Within r²SCAN + Landauer transport, Sn replacing Si at a (011) twin boundary in NiSi (MnP-type) (solute coverage of 1.51 nm⁻²) (remark: this method missed its lab check on pure metals' clean boundaries; may not be converged) is found to have a ΔRA relative to the clean boundary of 0.090 fΩ m², a RA of 1.92 fΩ m², a mean electron reflection probability of 52.0 % and an area-normalized Landauer conductance of 0.2702 ×10¹⁵ S/m².
C at the Σ3(111)[1-10] coherent twin boundary in fcc Rh (interstitially segregated, 3.2 solute atoms per square nanometre) was studied in r²SCAN + Landauer transport (remark: this method missed its lab check on pure metals' clean boundaries; the solute hardly binds there; the solute's site lies off the boundary plane; may not be converged), where its ΔRA relative to the clean boundary equals 0.0853 fΩ m², its RA equals 0.159 fΩ m², its mean electron reflection probability equals 26.0 % and its area-normalized Landauer conductance equals 1.637 ×10¹⁵ S/m².